Calculated properties

r2SCAN+rVV10 gives LaPtSb [P63mc] a mean Bader atomic volume of lanthanum of 21.8 Å3, a mean Bader atomic volume of platinum of 26.8 Å3 and a mean Bader atomic volume of antimony of 26.7 Å3.
r2SCAN+rVV10 shifted to the HSE06 gap predicts that KLiUTe3 [Cmcm] has a calculated offset of the absorption onset above the band gap of 0.24 eV, an absorption threshold for vertical transitions at α = 10 μm⁻¹ of 2.09 eV, an optical absorption coefficient for vertical transitions at a wavelength of 589 nm of 12 per μm and a maximum theoretical PV efficiency for a 0.5-micrometer-thick absorber (direct absorption only) of 20.2 %.
r2SCAN+rVV10 predicts that LaYBi2 [R-3m] has a nearest-neighbour Y–Bi distance of 3.18 Å and a nearest-neighbour La–Bi distance of 3.29 Å.
r2SCAN+rVV10 gives MnAsTe4 [P2/m] a Mn atomic magnetic moment μ(Mn) of 3.46 Bohr magnetons.
r2SCAN predicts that epsilon-Ag2V4O11 has a compression modulus of 90 GPa.
r2SCAN gives Nb2Fe3Co [P63/mmc] a total magnetic moment per atom of 1.48 μ_B/atom.
r2SCAN shifted to the HSE06 gap gives KP4N7 [Pmn21] a static index of refraction (electronic only) of 1.94, a clamped-ion dielectric permittivity ε(∞) of 3.78, a 589 nm refractive index of 1.97, a birefringence in the long-wavelength limit of 0.040, a birefringence value (Δn) at λ = 589 nm of 0.043 and an Abbe number Vd of 47.
r2SCAN+rVV10 predicts that 237Np Mössbauer spectroscopy of Tl4YNp3S8 [R-3m] has a neptunium isomer shift referenced to NpAl2 of 20 mm/s.